DFT results

- MoS3 (space group Pnma): B3LYP calculated band gap 1.89 eV
- triclinic C₁₀HgMn₂O₁₀ (space group P1̄, No. 2), +1.5% (010) biaxial strain: GW (G0W0 from r2SCAN) calculated band gap 4.56 eV
- monoclinic magnesium rhodium silicide MgRhSi₂ (space group P2₁/m, No. 11): PBEsol+DMFT calculated band gap 0.00 eV
- cubic Rh-Pt compound RhPt₃ (space group Pm3̄m, No. 221), -1.2% (001) biaxial strain: HISS calculated band gap 0.00 eV
- tetragonal Ti-Co-Al compound TiCo₅Al₄ (space group P4/mmm, No. 123), ε_[110] = +3%, uniaxial: DFT-LDA calculated band gap 0.00 eV
- hexagonal Pd-Au-Sn compound Pd₅AuSn₃ (space group P6₃/mcm, No. 193), at 7.5 GPa: HSE12 calculated band gap 0.00 eV
- monoclinic cesium strontium zinc sulfide Cs₂SrZn₂S₄ (space group C2/m, No. 12): vdW-DF2 calculated band gap 1.99 eV
- monoclinic C₆H₃F₃ (space group C2/c, No. 15): HSE06+D3 calculated band gap 5.69 eV
- triclinic C₁₀H₁₂Sb₂O₄ (space group P1̄, No. 2): HISS+SOC calculated band gap 4.98 eV
- monoclinic potassium palladium zinc chloride K₂PdZn₂Cl₈ (space group C2/m, No. 12): HSE calculated band gap 3.37 eV
- tetragonal ordered In₀.₂₅Ga₀.₅Al₀.₂₅Sb (space group P4̄2m, No. 111): GGA-PBEsol (remark: doubtful: the gap is so narrow that the bands may be crossed or inverted) calculated band gap 0.09 eV
- Mn3Fe2Co3 (space group Pmm2): HSE calculated band gap 0.00 eV
- tetragonal calcium cobalt nickel germanide CaCoNiGe₂ (space group P4₂/mmc, No. 131): HSE12 calculated band gap 0.00 eV
- orthorhombic Mg-Cd-Ga compound MgCd₃Ga₅ (space group Fmm2, No. 42), shear strain of +3.6% between the [100] and [001] directions: HSE calculated band gap 0.00 eV
- monoclinic CN₅Zr₆ (space group C2/m, No. 12), ε_[010] = +1%, uniaxial: vdW-DF2 calculated band gap 0.00 eV
- Ti6Ga2O (space group Fm-3m): HISS+SOC calculated band gap 0.38 eV